First-principles data

[CCSD(T)//ωB97X-D3(BJ)] the gas-phase dissociative electron attachment e⁻ + Pd(O2CH) → Pd + O2CH⁻ (remark: not checked against measurements): 0 K thermochemical limit for the reaction = -0.40 eV
[ωB97M-V//ωB97X-D3(BJ)] gas-phase EI fragmentation pathway C₂F₅Br + e⁻ → C₂F₅ + Br⁺ + 2e⁻, parent molecule: bromopentafluoroethane: 0 K thermochemical limit for the reaction = 14.60 eV
[PBE0-D3(BJ)//ωB97X-D3(BJ)] the gas-phase dissociative electron attachment e⁻ + SnEtCl3 → SnCl3⁻ + C2H5 (remark: not checked against measurements): 0 K thermochemical limit for the reaction = -1.34 eV
[B2GP-PLYP-D3(BJ)//ωB97X-D3(BJ)] gas-phase ion-pair formation e⁻ + Ti(vinyl)Cl3 → TiCl3⁻ + C2H3⁺ + e⁻ (remark: not checked against measurements): 0 K thermochemical limit for the reaction = 9.31 eV
[B2GP-PLYP-D3(BJ)//ωB97X-D3(BJ)] gas-phase dissociative electron attachment e⁻ + TiMeF2 → TiF2 + CH3⁻ (remark: not checked against measurements): 0 K thermochemical limit for the reaction = 2.76 eV
[ωB97M-V//ωB97X-D3(BJ)] gas-phase dissociative electron attachment e⁻ + AlMe2(SMe) → AlMe2⁻ + SMe (remark: not checked against measurements): 0 K thermochemical limit for the reaction = 3.08 eV
[r2SCAN-D4//ωB97X-D3(BJ)] the gas-phase dissociative ionization e⁻ + GeMe3(SiMe3) → GeMe2(SiMe3)⁺ + CH3 + 2 e⁻ (remark: not checked against measurements): 0 K thermochemical limit for the reaction = 9.11 eV
[PBE0-D3(BJ)//ωB97X-D3(BJ)] gas-phase dissociative electron attachment e⁻ + RuMeF2 → RuF2 + CH3⁻ (remark: not checked against measurements): 0 K thermochemical limit for the reaction = 2.08 eV
[ωB97M-V//ωB97X-D3(BJ)] gas-phase EI fragmentation pathway MoH₂Cl₂ + e⁻ → MoH₂Cl + Cl⁺ + 2e⁻ (remark: not checked against measurements): 0 K thermochemical limit for the reaction = 16.93 eV
[PBE0-D3(BJ)//ωB97X-D3(BJ)] the gas-phase dissociative electron attachment e⁻ + GaI3 → GaI2 + I⁻ (remark: not checked against measurements): 0 K thermochemical limit for the reaction = -0.20 eV
[r2SCAN-D4//ωB97X-D3(BJ)] the gas-phase dissociative electron attachment e⁻ + MoF4Cl → MoF3Cl + F⁻ (remark: not checked against measurements): 0 K thermochemical limit for the reaction = 0.90 eV
[r2SCAN-D4//ωB97X-D3(BJ)] gas-phase dissociative ionization e⁻ + Si(OH)3(OEt) → Si(OH)3 + OEt⁺ (rearranged) + 2 e⁻ (remark: not checked against measurements): 0 K thermochemical limit for the reaction = 11.36 eV
[ωB97M-V//ωB97X-D3(BJ)] the gas-phase dissociative ionization e⁻ + ReO3 → ReO2 + O⁺ + 2 e⁻ (remark: not checked against measurements): 0 K thermochemical limit for the reaction = 20.16 eV
[B2GP-PLYP-D3(BJ)//ωB97X-D3(BJ)] e + ZnH(NiPr₂) → NiPr₂ + ZnH+ + 2e (dissociative ionization, gas phase) (remark: not checked against measurements): 0 K thermochemical limit for the reaction = 11.03 eV
[PBE0-D3(BJ)//ωB97X-D3(BJ)] dissociative attachment reaction e⁻ + Al(O₂CH)₂(g) → Al(O₂CH)⁻(g, rearranged) + O₂CH(g) (remark: not checked against measurements): 0 K thermochemical limit for the reaction = 3.58 eV
[PBE0-D3(BJ)//ωB97X-D3(BJ)] electron-attachment-induced CO loss from gas-phase Fe(CO)₂(NO)₂ giving Fe(CO)(NO)₂⁻ (remark: not checked against measurements): 0 K thermochemical limit for the reaction = -0.38 eV
[PBE0-D3(BJ)//ωB97X-D3(BJ)] gas-phase dissociative ionization e⁻ + MoCpMe(CO)3 → MoMe(CO)3 + Cp⁺ + 2 e⁻ (remark: not checked against measurements): 0 K thermochemical limit for the reaction = 12.27 eV
[r2SCAN-D4//ωB97X-D3(BJ)] gas-phase ion-pair formation e⁻ + SeH(OtBu) → SeH⁻ + OtBu⁺ (rearranged) + e⁻ (remark: not checked against measurements): 0 K thermochemical limit for the reaction = 5.87 eV
[PBE0-D3(BJ)//ωB97X-D3(BJ)] gas-phase ion-pair formation e⁻ + BCl(OtBu) → BCl⁻ + OtBu⁺ (rearranged) + e⁻ (remark: not checked against measurements): 0 K thermochemical limit for the reaction = 10.18 eV
[PBE0-D3(BJ)//ωB97X-D3(BJ)] gas-phase EI fragmentation pathway TiOBr + e⁻ → TiO + Br⁺ + 2e⁻ (remark: not checked against measurements): 0 K thermochemical limit for the reaction = 15.68 eV
[B2GP-PLYP-D3(BJ)//ωB97X-D3(BJ)] gas-phase dissociative ionization e⁻ + AlH(SiMe3) → AlH + SiMe3⁺ + 2 e⁻ (remark: not checked against measurements): 0 K thermochemical limit for the reaction = 7.70 eV
[ωB97M-V//ωB97X-D3(BJ)] gas-phase ion-pair formation e⁻ + InH3(py) → InH3⁻ + pyridine⁺ + e⁻, py: pyridine (remark: not checked against measurements): 0 K thermochemical limit for the reaction = 9.41 eV
[PBE0-D3(BJ)//ωB97X-D3(BJ)] the gas-phase dissociative ionization e⁻ + InH2(OMe) → InH(OMe)⁺ + H + 2 e⁻ (remark: not checked against measurements): 0 K thermochemical limit for the reaction = 9.81 eV
[B2GP-PLYP-D3(BJ)//ωB97X-D3(BJ)] the gas-phase dissociative ionization e⁻ + c-C4F7 → C4F6 (SMILES FC1(F)[C]C(F)(F)C1(F)F) + F⁺ + 2 e⁻, parent molecule: heptafluorocyclobutyl radical (remark: not checked against measurements): 0 K thermochemical limit for the reaction = 22.56 eV